Computed values

At the PBEsol level, CaCuSn(100) surface (space group P4/nmm) (8.9 Å thin film) shows a surface energy of 0.91 J/m2.
At the vdW-DF3-opt2 level, MgPb2SSe2 (space group Imm2) shows a calculated energy band gap of 0.53 eV.